Task: estimate the DD-RSH-CAM result for the Ar_{i} defect in antimonselite (antimony selenide) (remark: the guest may have taken a host atom's site; this charge state isn't settled).
Answer: shortest Ar–Se bond length, q = +2 3.22 Å